First-principles data

Q: What does r²SCAN+rVV10 give for a Br atom (no bond to the surface; accepting 5 H bonds from N) of reacted HBr (split into Br (with no bond to the surface) and H (on N)) on GaN(10-10), with one NH2 on each top Ga and one H on each top N (coverage 1.01 per nm²) (remark: other products may be lower)?
A: The shortest HB length r$_{HB}$ (H to acceptor, accepted from N–H) is 2.24 Å and the z − z(top heavy atom of the adsorbate-free surface) is 1.2 Å.